First-principles data

Compound; Case; Method; Remark; Thermochemical threshold energy at 0 K [eV]
the gas-phase dissociative ionization e⁻ + TiCl4(AsH3) → TiCl3(AsH3) + Cl⁺ + 2 e⁻; -; r²SCAN-D4//ωB97X-D3(BJ); not checked against measurements; 16.73
gas-phase ion-pair formation e⁻ + Si(iPr)F2 → SiF2⁻ + iPr⁺ + e⁻; -; PBE0-D3(BJ)//ωB97X-D3(BJ); not checked against measurements; 8.50
ZnI⁻ formation by electron attachment to gas-phase ZnI2 with loss of a neutral iodine atom; -; B2GP-PLYP-D3(BJ)//ωB97X-D3(BJ); not checked against measurements; 0.88
PH⁻ formation by electron attachment to gas-phase PHF with loss of a neutral fluorine atom; -; CCSD(T)//ωB97X-D3(BJ); not checked against measurements; 3.67
gas-phase dissociative ionization e⁻ + 1-C4H8 → C2H5 + C2H3⁺ + 2 e⁻; parent molecule: 1-butene; CCSD(T)//ωB97X-D3(BJ); -; 12.84
gas-phase dissociative ionization e⁻ + Zn(OH)(Me-amd) → Zn(OH) + Me-amd⁺ (rearranged) + 2 e⁻; Me-amd: N,N'-dimethylacetamidinato; r²SCAN-D4//ωB97X-D3(BJ); not checked against measurements; 11.69
the gas-phase dissociative ionization e⁻ + GaH(OH2) → Ga(OH2) + H⁺ + 2 e⁻; -; PBE0-D3(BJ)//ωB97X-D3(BJ); not checked against measurements; 16.38
electron-impact dissociative attachment of MoO2S gas forming MoOS and O⁻; -; PBE0-D3(BJ)//ωB97X-D3(BJ); not checked against measurements; 4.25
the gas-phase ion-pair formation e⁻ + OsCl4 → OsCl3⁺ + Cl⁻ + e⁻; -; B2GP-PLYP-D3(BJ)//ωB97X-D3(BJ); "not checked against measurements; a ground state's spin is unsure"; 7.93
the gas-phase dissociative ionization e⁻ + SnCl3(NEtMe) → SnCl3⁺ + NEtMe + 2 e⁻; -; B2GP-PLYP-D3(BJ)//ωB97X-D3(BJ); not checked against measurements; 11.23
polar dissociation of an isolated SiF3(NCO) molecule to SiF2(NCO)⁺ and F⁻ by electron impact; -; CCSD(T)//ωB97X-D3(BJ); not checked against measurements; 11.97
MnCl2⁻ formation by electron attachment to gas-phase MnOCl2 with loss of a neutral oxygen atom; -; PBE0-D3(BJ)//ωB97X-D3(BJ); not checked against measurements; 0.96
the gas-phase dissociative electron attachment e⁻ + IrOCl2 → IrCl2 + O⁻; -; CCSD(T)//ωB97X-D3(BJ); "not checked against measurements; some of this molecule's thresholds have a large triples correction"; 2.91
the gas-phase dissociative ionization e⁻ + GeO2 → GeO + O⁺ + 2 e⁻; -; r²SCAN-D4//ωB97X-D3(BJ); not checked against measurements; 16.84
NiH⁻ formation by electron attachment to gas-phase NiHI with loss of a neutral iodine atom; -; ωB97M-V//ωB97X-D3(BJ); "not checked against measurements; a ground state's spin is unsure"; 1.76
gas-phase dissociative ionization e⁻ + Ru(EtCp)(CO)2 → Ru(CO)2 + EtCp⁺ + 2 e⁻; -; ωB97M-V//ωB97X-D3(BJ); "not checked against measurements; a ground state's spin is unsure"; 12.10
gas-phase dissociative electron attachment e⁻ + WO2H(OiPr) → W(O)H(OiPr) + O⁻; -; PBE0-D3(BJ)//ωB97X-D3(BJ); not checked against measurements; 5.91
dissociative ionization of gaseous Co(CO)(NO)(PH3) by electron impact to give Co(NO)(PH3) + CO⁺ + 2 e⁻; -; B2GP-PLYP-D3(BJ)//ωB97X-D3(BJ); not checked against measurements; 15.65
gas-phase dissociative ionization e⁻ + GaMe(OSiH3) → Ga(OSiH3)⁺ + CH3 + 2 e⁻; -; ωB97M-V//ωB97X-D3(BJ); not checked against measurements; 10.45
IrBr3⁻ formation by electron attachment to gas-phase IrBr4 with loss of a neutral bromine atom; -; PBE0-D3(BJ)//ωB97X-D3(BJ); "not checked against measurements; a ground state's spin is unsure"; -1.33
dissociative electron attachment to gas-phase CuCl(PH3) giving Cu(PH3)⁻ (a weakly bound complex of fragments) + Cl; -; PBE0-D3(BJ)//ωB97X-D3(BJ); not checked against measurements; 4.09
the gas-phase dissociative ionization e⁻ + Sn(SiH3) → Sn⁺ + SiH3 + 2 e⁻; -; r²SCAN-D4//ωB97X-D3(BJ); not checked against measurements; 9.34
gas-phase dissociative ionization e⁻ + InMe2(SMe) → InMe2⁺ + SMe + 2 e⁻; -; B2GP-PLYP-D3(BJ)//ωB97X-D3(BJ); not checked against measurements; 8.91
gas-phase dissociative electron attachment e⁻ + SiMe(NH2)3 → Si(NH2)3⁻ + CH3; -; PBE0-D3(BJ)//ωB97X-D3(BJ); not checked against measurements; 3.25
ionizing electron–Co(CO)(NO)(OH2) collision in the gas phase that yields the Co(CO)(OH2) cation, a neutral NO fragment and 2 free electrons; -; PBE0-D3(BJ)//ωB97X-D3(BJ); not checked against measurements; 7.82
gas-phase dissociative electron attachment e⁻ + SnMeCl → SnCl⁻ + CH3; -; CCSD(T)//ωB97X-D3(BJ); not checked against measurements; 1.01
gas-phase dissociative ionization e⁻ + PMe2(OSiMe3) → PMe2⁺ + OSiMe3 + 2 e⁻; -; B2GP-PLYP-D3(BJ)//ωB97X-D3(BJ); not checked against measurements; 12.23
gas-phase dissociative electron attachment e⁻ + YCl2(NHMe) → YCl(NHMe)⁻ + Cl; -; CCSD(T)//ωB97X-D3(BJ); not checked against measurements; 4.13
gas-phase reaction e + AlCl(NiPr2) → Al(NiPr2) + Cl⁺ + 2e; -; B2GP-PLYP-D3(BJ)//ωB97X-D3(BJ); not checked against measurements; 16.21
gas-phase reaction e + CFBr2 → CBr2 + F⁺ + 2e; -; PBE0-D3(BJ)//ωB97X-D3(BJ); not checked against measurements; 21.80
gas-phase dissociative ionization e⁻ + MoMe3 → MoMe2⁺ + CH3 + 2 e⁻; -; B2GP-PLYP-D3(BJ)//ωB97X-D3(BJ); not checked against measurements; 9.86
gas-phase electron-impact dissociative ionization e + GaHFCl → GaHF⁺ + Cl + 2e; -; PBE0-D3(BJ)//ωB97X-D3(BJ); not checked against measurements; 12.26